Computed values

Calculations on Zn2SnO4 (P4122) with F on 6.25% of the O sites (3.1×10²¹ cm⁻³) (periodic array of neutral dopants, site beside 3 Zn and 1 Sn, at the undoped r2SCAN lattice, site symmetry 1, no spin-orbit coupling) with TASK on r2SCAN geometries (remark: not checked against measurements; another form is close in energy, and other methods may prefer it) yield a Fermi-surface band velocity as a fraction of the undoped band's, corrected for folding by the dopant superlattice of 0.96, a spectral weight retained by the unfolded band at EF of 92 %, a fraction of the band's weight on fluorine at the Fermi surface of 3.3 % and a fraction of the band on the replaced host atom prior to doping, at the Fermi surface of 3.4 %.